First-principles data

| compound | symmetry | method | magnetization M [μB/atom] |
|---|---|---|---|
| Sn2Mn2Sm | I4/mmm | PBEsol+SOC | 1.2 |